Simulation summary

RbCd(NO2)3 (R3) by r²SCAN → highest phonon frequency 1398 cm-1, highest longitudinal phonon frequency at gamma 1398 cm-1, mean phonon frequency 443 cm-1, Debye temperature of the mean phonon frequency 851 K, widest phonon gap 444 cm-1, zero point energy 82.5 meV/atom